DFT results

Calculations on initially bare TiN(100), after adsorbing 16.8 Br per nm² (0.71 nm² cell) with r²SCAN+rVV10 (remark: a rebuilt layer, which a real surface needn't reach; from a provisional projection; the slab may be too thin) yield a mean ICOHP of the intact back bonds to N before the modification (surface Ti bonded to 1 Br of the added atoms) of -3.18 eV and a mean ICOHP of the intact back bonds to N after the modification (surface Ti bonded to 1 Br of the added atoms) of -3.93 eV.
Calculations on the initially adsorbate-free (10-10) face of β-Si3N4 following replacement of nitrogen by oxygen (2 N out and 3 O in per event, 1.5 events/nm²) (1.32 nm² supercell) with r²SCAN+rVV10 (remark: a rebuilt layer, which a real surface needn't reach; from a provisional projection) yield a mean ICOHP of the intact back bonds to N before the modification (surface Si bonded to 1 O of the added atoms) of -7.81 eV and a mean ICOHP of the intact back bonds to N after the modification (surface Si bonded to 1 O of the added atoms) of -8.05 eV.